polar orthorhombic Hf0.5Zr0.5O2 (space group 29) with cation-site Sc at 6.25% and compensating O vacancies on 1.56% of the O sublattice, (001) layer biaxially strained by -2%, one Hf15Zr15Sc2O63 quasirandom cell, no configurational averaging
functional: r²SCAN+rVV10
Sc effective coordination number: 6.3
mean bond length around Sc: 2.119 Å
Hf effective coordination number: 6.8
mean bond length around Hf: 2.113 Å
Zr effective coordination number: 6.7
mean bond length around Zr: 2.126 Å